Calculations on the Zr<sub>6</sub>CN<sub>2</sub> (2-1-11) surface (P-31m, #162) with DFT-r2SCAN yield a work function of 3.42 eV.